Calculated properties

At the r²SCAN+rVV10 level, the reaction Si-CH3 + HCl → Si-Cl + CH4 of one molecule with one Si-CH3 bond in hydrogenated amorphous silicon carbide (SiC:H) with 42% H (modelled as Si40C44H60) (at one 1.89 Å bond picked as typical, with the attacked Si bonded to 3 C and 1 Si, and the leaving C to 3 H and 1 Si at angles of 107°, 107° and 119° to the bond, with the molecule beside it, before it reacts) (remark: the glass is a bond-switching model) shows a Si–C distance for the scissile bond (attacked to departing atom) of 1.89 Å, a separation between the Si under attack and the incoming molecule's Cl of 6.93 Å, a Cl(molecule)–H(transferred) distance of 1.30 Å and a d(C_leaving–H_transferred) of 5.75 Å.
According to r²SCAN+rVV10, the reaction Si-CH3 + H2 → Si-H + CH4 of one molecule with one Si-CH3 bond in porous OSG low-k dielectric (SiCOH) with Si:CH3 = 3:2 (represented by Si27C18O45H54) (single representative site, Si-C length 1.84 Å, attacked Si coordination 3 O + 1 C, leaving C coordination 3 H + 1 Si, angles at C of 111, 111 and 111 deg to the bond, intact molecule beside it) (remark: the glass is a bond-switching model) has a Si–C distance for the scissile bond (attacked to departing atom) of 1.84 Å, a Si–H attack distance (target atom to the attacking atom of the molecule) of 3.94 Å, a H(attacking)–H(transferred) distance of 0.75 Å and a d(C_leaving–H_transferred) of 3.25 Å.
At the r²SCAN+rVV10 level, the reaction Si-CH3 + NH3 → Si-NH2 + CH4 of one molecule with one Si-CH3 bond in amorphous SiCN:H with a hydrogen content of 39 at.% (simulation cell Si36N22C28H54) (molecule alongside but not yet reacted, at one 1.87 Å bond between the attacked Si (bonded to 2 N, 2 C) and the leaving C (bonded to 3 H, 1 Si, at 109°, 110° and 114° to the bond), selected for its low transition state) (remark: the glass is a bond-switching model) shows a Si–C distance for the scissile bond (attacked to departing atom) of 1.87 Å, a separation between the Si under attack and the incoming molecule's N of 4.95 Å, a N(molecule)–H(transferred) distance of 1.02 Å and a d(C_leaving–H_transferred) of 3.16 Å.
According to r²SCAN+rVV10, the reaction Si-C + H2 → Si-H + H-C of one molecule with one Si-C bond in amorphous SiOC (9 at.% C, no H, modeled as Si42C10O64) (at one 1.89 Å bond picked as typical, with the attacked Si bonded to 3 O and 1 C, and the leaving C to 4 Si at angles of 107°, 114° and 117° to the bond, in the product) (remark: the glass is a bond-switching model) has a Si–C distance for the scissile bond (attacked to departing atom) of 3.08 Å, a Si–H attack distance (target atom to the attacking atom of the molecule) of 1.46 Å, a H(attacking)–H(transferred) distance of 1.67 Å and a d(C_leaving–H_transferred) of 1.07 Å.